Computed values

Calculations on vapor-phase P(OH)2 splitting into neutral P(OH) and OH fragments with ωB97M-V//ωB97X-D3(BJ) (remark: not checked against measurements) yield a 0 K bond dissociation energy of 4.13 eV.
Calculations on the removal of one chlorine atom from an isolated Hf(SiH3)Cl3 molecule to leave Hf(SiH3)Cl2 with CCSD(T)//ωB97X-D3(BJ) (remark: not checked against measurements) yield a 0 K bond dissociation energy of 5.41 eV.
With PBE0-D3(BJ)//ωB97X-D3(BJ), we obtain for the gas-phase dissociation Ga(NHMe) → Ga + NHMe (remark: not checked against measurements) a 0 K bond dissociation energy of 3.23 eV.
With ωB97M-V//ωB97X-D3(BJ), we obtain for the gas-phase dissociation SnHEt → SnH + C2H5 (remark: not checked against measurements) a 0 K bond dissociation energy of 2.10 eV.